First-principles data

r2SCAN+rVV10 run on parallel bilayer of ZnBr₂ in the CdI₂ structure on ZrSe₂, stacking AbC–AbC, stacking written from the bottom layer up, anion sites capitalized, lattice mismatch fully accommodated by strain (remark: not checked against measurements) finished: interlayer spacing between the facing atomic planes = 3.187 Å, electrostatic potential step (vacuum above minus below) = 102.6 mV, interlayer breathing mode of rigid layers = 29.8 cm-1, electron transfer from the lower layer to the upper = -2.46 ×10¹² cm⁻²
optB86b-vdW run on antiparallel bilayer of WGe2N4 in AbBcBbA BaAcAaB stacking, site order: bottom to top, uppercase = anion (remark: not checked against measurements) finished: interlayer spacing between the facing atomic planes = 2.781 Å, interlayer shear mode of rigid layers = 18.9 cm-1, interlayer breathing mode of rigid layers = 26.3 cm-1
LDA run on bilayer of BiTeI (Te-Bi-I from the bottom) in AbC AbC stacking, site order: bottom to top, uppercase = anion (remark: not checked against measurements) finished: interlayer spacing between the facing atomic planes = 2.969 Å, electrostatic potential step (vacuum above minus below) = -675.5 mV, interlayer shear mode of rigid layers = 14.9 cm-1, interlayer breathing mode of rigid layers = 24.2 cm-1
r2SCAN+rVV10 run on vdW heterojunction of 1L MgCl₂ on 1L ZrS₂ with antiparallel AbC-AcB stacking order, stacking written from the bottom layer up, anion sites capitalized, lattice mismatch fully accommodated by strain (remark: not checked against measurements) finished: interlayer spacing between the facing atomic planes = 3.089 Å, electrostatic potential step (vacuum above minus below) = 79.2 mV, interlayer shear mode of rigid layers = 20.1 cm-1, interlayer breathing mode of rigid layers = 41.2 cm-1, electron transfer from the lower layer to the upper = -2.06 ×10¹² cm⁻²
r2SCAN+rVV10 run on ZrSSe-on-GaSe bilayer, AbbA BaC stacked, with the ZrSSe layer ordered Se-Zr-S upward, stacking written from the bottom layer up, anion sites capitalized, lattice mismatch fully accommodated by strain (remark: not checked against measurements) finished: interlayer spacing between the facing atomic planes = 3.280 Å, electrostatic potential step (vacuum above minus below) = 36.8 mV, interlayer shear mode of rigid layers = 12.3 cm-1, interlayer breathing mode of rigid layers = 29.1 cm-1, electron transfer from the lower layer to the upper = 1.09 ×10¹² cm⁻²
r2SCAN+rVV10 run on parallel AbC AbbA stacking of a GaSe-prototype AlSe layer on a SnS₂ layer, stacking written from the bottom layer up, anion sites capitalized, lattice mismatch fully accommodated by strain (remark: not checked against measurements) finished: interlayer spacing between the facing atomic planes = 3.199 Å, electrostatic potential step (vacuum above minus below) = 93.6 mV, interlayer shear mode of rigid layers = 16.6 cm-1, interlayer breathing mode of rigid layers = 29.7 cm-1, electron transfer from the lower layer to the upper = -2.80 ×10¹² cm⁻²